BaCl2·H2O (Pnma): calculated and measured properties

Density
- calculated, DFT-r2SCAN: 3.32 g/cm³
- lab: 3.28 g/cm³ (orthorhombic)

Formation energy
- calculated, DFT-r2SCAN: -2.005 eV/atom
- lab: -278.4 kcal/mol for BaCl2(H2O), or -2.012 eV/atom (formation enthalpy, 298 K)